{"compound": "cubic Ba2IrNbO6", "space_group": "Fm-3m", "method": "r2SCAN", "Ba-projected mean phonon frequency [1/cm]": 113, "Ir-projected mean phonon frequency [1/cm]": 185, "Nb-projected mean phonon frequency [1/cm]": 260, "O-projected mean phonon frequency [1/cm]": 421}
{"compound": "tetragonal copper manganese arsenide", "method": "r2SCAN", "Mn-projected mean phonon frequency [1/cm]": 140, "Cu-projected mean phonon frequency [1/cm]": 122, "As-projected mean phonon frequency [1/cm]": 161}